First-principles data

Crystal	Symmetry	Case	Method	Remark	Length of the most stretched Ta–N bond at 20% tensile strain [angstrom]	Length of the most stretched Ta–N bond at 22.5% tensile strain [angstrom]	Length of the most stretched Ta–N bond at 25% tensile strain [angstrom]	Length of the most stretched Ta–N bond at 27.5% tensile strain [angstrom]	Length of the most stretched Ta–N bond at 30% tensile strain [angstrom]	Length of the most stretched Ta–N bond at 32.5% tensile strain [angstrom]
TaN	P-62m, hexagonal	ε-phase, tensile loading axis [0001], lateral and shear stresses relaxed	r²SCAN	past the first instability in r2SCAN	2.332	2.358	2.384	2.411	2.438	2.465